crystal, symmetry, functional, remark, result
fluorite HfO2, -, GGA-PBEsol, doubtful: it includes the strain energy of another functional's geometry, energy relative to the Pca21 phase 40.34 meV per atom
Hf3Mo2WC3N3, P31m, GGA-PBEsol, -, average volume per atom 11.0 A^3/atom